DFT results

crystal; space group; functional; result
triclinic CaLaO₆SbSr; P1̄; r2SCAN; "number of electrons in occupied 5d states per La atom 1.2; barycentre of the filled part of the La 5d band referenced to the valence band edge Ev -2.28 eV; number of electrons in occupied 4f states per La atom 0.3; barycentre of the filled part of the La 4f band referenced to the valence band edge Ev -1.24 eV; number of electrons in occupied 5s states per Sb atom 0.7; barycentre of the filled part of the Sb 5s band referenced to the valence band edge Ev -6.99 eV"
TaZn5; Cmmm; r2SCAN; "tantalum electric field gradient (Vzz) 4.15 ×10²¹ V/m²; ηQ(Ta) 0.85; magnitude of the Ta quadrupole coupling constant 318 MHz; highest zero-field quadrupole resonance frequency of the Ta nuclei 62.8 MHz"